| Crystal | System | Functional | Remark | Energy difference between the substitutional S–vacancy pair on Rh sites and the most stable state of S there [eV] |
|---|---|---|---|---|
| S diffusion along the coincidence interface of Rh(111) with N-terminated wurtzite AlN(000-1) | matched at 4:3 surface cells, rotated by 30°, AlN strained by -0.1% and -0.1% | r²SCAN | this method missed its lab check; an idealized interface; may depend on the cell's width | 0.16 |